First-principles data

We ran WC on Mg2CdHgTe4 [P3m1] (+1% biaxial strain in the (0001) plane) and found that its V/N is 34.2 Å3/atom.
When Na2 Ni1 O4 Zn1 [P2/m] (+2.4% axial strain in the [100] direction) is calculated with PBEsol (remark: without LO-TO splitting), the maximum zone-center phonon frequency (no LO-TO splitting) is 538 cm-1.
When rhombohedral Sb [R-3m] (+0.5% biaxial strain in the (11-20) plane) is calculated with r2SCAN (remark: doubtful: the k-mesh, or the interpolation on it, may be too coarse), the average DOS within approximately ±0.2 eV of the Fermi level is 0.052 states/eV per atom.
When Mg1 Mo1 Se4 [P2/c] is calculated with PBEsol, the V/N is 22.8 Å3/atom.
We ran optB88-vdW on Mo1 Ru2 Ti3 [Cmmm] (remark: doubtful: it includes the strain energy of another functional's geometry) and found that its formation energy per atom is -0.55 eV/atom.
We ran LDA+SOC on Co2 Si1 [P-62m] (using the Pd2Si cell parameters) and found that its magnetic moment per atom is 0.68 μB per atom.
We ran MACE-MPA-0 (machine-learned potential) on In1 S2 Y1 [R-3m] and found that its wavenumber of the lowest-lying optical phonon at the Brillouin zone centre (negative if imaginary) is 36.30 cm-1.
We ran optB88-vdW on Mg1 Se2 Te3 Zn4 [P1] (remark: doubtful: it includes the strain energy of another functional's geometry) and found that its energy of mixing ΔE_mix (reference states: MgZn4Se5 and MgZn4Te5, both in space group I-4) is 19.39 meV per atom.
When ordered Sc0.625In0.375N [R-3m] is calculated with PBEsol (remark: without LO-TO splitting), the maximum zone-center phonon frequency (no LO-TO splitting) is 627 cm-1.
We ran mBEEF on Ga2 Hg1 Se4 [P-42m] and found that its V/N is 26.5 Å3/atom.
When layered LiCoO2 [R-3m] is calculated with HSE06, the calculated energy gap is 4.24 eV.
When Ag1 La1 Se1 Te1 [R-3m] is calculated with SevenNet-l3i5 (machine-learned potential), the V/N is 29.9 Å3/atom.
When Al1 Br6 Rb1 Zn1 [P312] is calculated with r2SCAN, the V/N is 33.0 Å3/atom.
We ran HSE06 on B2 Pt6 Y1 [P6/mmm] (using the CaPt6B2 cell parameters) and found that its calculated energy gap is 0.00 eV.
We ran HSE06 on In4 Mg1 O8 Zn1 [F-43m] (-1.5% axial strain in the [111] direction) and found that its calculated minimum vertical band gap is 3.261 eV.
When Al2 Ga2 N3 P1 [Cmm2] is calculated with PBEsol, the V/N is 13.0 Å3/atom.